Simulation summary

According to r²SCAN+rVV10, a free-standing (112) film of 8 cation layers cut from tetragonal (P42/nmc) Hf0.5Zr0.5O2 (indexed on a 3.6 × 3.6 × 5.2 Å cell, Hf and Zr in alternate planes, with 5 H2O taken up on each face per 37 Å² cell) (remark: not checked against measurements; it may have no barrier to the lower form; only metastable) has a surface stress along the cell's 5.06 Å edge (positive if tensile) of -0.68 N/m, a surface stress perpendicular to the cell's 5.06 Å edge (positive if tensile) of -0.95 N/m and a magnitude of the shear surface stress along the cell's 5.06 Å edge of 0.60 N/m.